Crystal & System & Method & Remark & Forward activation barrier from the adsorbed reactant [eV] \\
\hline
reaction Mo(CH2CHCH2)Cp(CO)2* → Mo(CH2CHCH)Cp(CO)2* + H* on Mo(110) precovered with 11.4 H per nm² & supercell area of 1.75 nm² & r2SCAN+rVV10//rev-vdW-DF2 & the same calculation in rev-vdW-DF2 missed its lab check on clean surfaces' barriers; an adsorbed state may be short-lived & 0.44 \\
the reaction COOH* → CO2* + H* on Ru(10-15) & - & r2SCAN+rVV10//rev-vdW-DF2 & the same calculation in rev-vdW-DF2 missed its lab check & 0.75 \\